Formula	Symmetry	Theory	Remark	B_0 [GPa]
MnCo6P4	P-6m2	r²SCAN	doubtful	212